Computed values

Mg2Zn2S3Te in Amm2, at 2 GPa by DFT-r2SCAN → calculated bandgap 1.61 eV
chalcopyrite magnesium germanium diarsenide by DFT-HSE06 → calculated bandgap 1.52 eV
AlBN2 in Pmn2_1 by DD-PBE0 → calculated bandgap 6.05 eV
HfFeGa5 in P4/mmm by AM05 → calculated bandgap 0.00 eV
Zr8Pd in I4/mmm by BLYP → calculated bandgap 0.00 eV
YTiNbIr2 in I-4m2 by HSE12 → calculated bandgap 0.00 eV
Cs2Ag2Cd2Te3Se in C2 by DFT-r2SCAN → calculated bandgap 1.32 eV
LaYO3 in Imma by DFT-HSE06 → calculated bandgap 5.27 eV
CrB-type yttrium monosilicide in Cmcm, -1.5% uniaxial strain along [010] by DFT-r2SCAN → calculated bandgap 0.00 eV [observed: unstrained YSi (Cmcm): band gap = 0 eV (metallic, no gap)]
A15 Mo3Sn, -3% biaxial strain in the (001) plane, other dimensions held by HISS → calculated bandgap 0.00 eV
ordered Sn0.2Si0.8 in Imma by HSE12 → calculated bandgap 0.00 eV
vacancy-ordered double perovskite rubidium hexachloropalladate(IV) by HSE06@PBE → calculated bandgap 2.45 eV
Rb2MgCdF6 in Fm-3m, +2.25% biaxial strain in the (001) plane by DFT (LDA) → calculated bandgap 4.75 eV
NaTlS2 in R3m by DFT-HSE06 → calculated bandgap 1.54 eV
Rh7Ga in Fm-3m, +2.4% uniaxial strain along [001] by AM05 → calculated bandgap 0.00 eV
LaAg4In in Cmmm by DFT-HSE06 → calculated bandgap 0.00 eV